Compound, Symmetry, System, Method, Result
La4Ir3Zn, Pmm2, +1.5% uniaxial strain along [100], PET-MAD-S 1.6 (machine-learned potential), V/N 24.4 A^3/atom
Ca2TlKBr6, #146, -, AM05, me* 0.79 m₀
IrAg2PbF8, #10, -, r²SCAN, average distance from the Pb site to its 8 nearest neighbors 2.573 Å
Sn3SiC, Cm, -, GGA-PBEsol, density of states N(E) averaged over approximately EF ± 0.2 eV 0.126 states/eV per atom
MgZr4Co5, P4/mmm, -, PBEsol+DMFT, largest long-lived d-shell local moment in the paramagnetic state 0.522 μ_B; largest instantaneous d-shell moment m_inst 1.495 μ_B; quasiparticle mass renormalisation 1.647
Ca2USb2O10, C2/m, -, r²SCAN, E_f -2.41 eV atom⁻¹
W2HfN, #129, same cell size and shape as HfTa2N, r²SCAN-L, density of states N(E) averaged over approximately EF ± 0.2 eV 0.532 states/eV per atom
GaZnAu6, #187, -, RPA@r²SCAN, E_f -0.09 eV atom⁻¹
CaYLi2Sn2, P-3m1, -, GGA-PBEsol, C33 64.81 GPa; C44 30.75 GPa; isotropic Poisson ratio (VRH) 0.186; longitudinal sound velocity vl (polycrystalline) 4.420 km s⁻¹; isotropic aggregate VS 2.745 km s⁻¹; elastic Debye temperature θD 314.4 K
Ag3RuNb2, #194, -, GGA-PBEsol, C33 242.5 GPa; C44 40.58 GPa; isotropic Poisson ratio (VRH) 0.374; longitudinal sound velocity vl (polycrystalline) 4.840 km s⁻¹; isotropic aggregate VS 2.168 km s⁻¹; elastic Debye temperature θD 284.5 K
Ni2CoFe5, #139, "biaxial ε∥ = +2%, (001) plane", MACE-MPA-0 (machine-learned potential), V/N 11.8 A^3/atom
ZrHfSiGe, #11, -, PET-OMat-S (machine-learned potential), E_f -0.80 eV atom⁻¹